Simulation summary

NbPbS2 (P63/mmc) by SCAN => density of states within about 0.4 eV of the Fermi level 0.324 states/eV per atom
Sb2SeTe2, sheet, 180°-twisted bilayer, Te-on-Sb stacking by PBE+D3(BJ) => lattice constant a 4.164 Å, mean distance to the nearest neighbour 2.949 Å, height between the outermost atoms 17.28 Å, spacing of the two layers' centres 9.997 Å
Al2SSe, sheet by DFT-HSE06 => ionization energy 6.65 eV
C3N3Nb2Ta4 (P-62m), (2+2) SL by DFT-PBEsol => volume 10.9 Å³/atom
Cu2Li2S4Ti (I-42m), (1+1) SL by PBE+rVV10L => energy of formation -0.95 eV/atom
BiSbSe2Te, sheet by DFT-HSE06 (remark: doubtful) => ionization energy 5.97 eV
AsGa2In2Sb3 (Pm), (2+2) SL by MACE-MPA-0+D3(BJ) (machine-learned potential) => volume 30.2 Å³/atom
BrIIn2 (Amm2), (1+1) SL by PET-OMat-S+D3(BJ) (machine-learned potential) => bulk modulus 18 GPa
CuAu-ordered AsGa2P by PBEsol+D3(BJ) => elastic constant C33 121.1 GPa, elastic constant C44 59.43 GPa, Poisson's ratio (Hill average) 0.248, Vickers hardness (empirical estimate) 7.118 GPa, longitudinal speed of sound in a polycrystal 5.415 km/s, transverse speed of sound in a polycrystal 3.136 km/s
2H-Se2W by HSE06@PBE => calculated band gap 1.26 eV; vs measured: band gap = 1.2 eV (n-type)
HfSe2Te2Zr (Cm), (1+1) SL by PBE+D3(BJ) => density of states within about 0.4 eV of the Fermi level 0.223 states/eV per atom
Co2FeMnNi2Pt2 (P4/mmm), (2+2) SL by PET-OMat-S (machine-learned potential) => energy of formation -0.12 eV/atom
MoSe2, sheet by MACE-MPA-0+D3(BJ) (machine-learned potential) => energy of formation -0.61 eV/atom
AsGa4P2Sb (I-4) by PET-OMat-S (machine-learned potential) => volume 23.6 Å³/atom
MoSi4W (P4/mmm), (1+1) SL by DFT (LDA) => calculated band gap 0.00 eV
Ge2HfSi2Ti (P2), (2+2) SL by DFT-PBE => energy of formation -0.45 eV/atom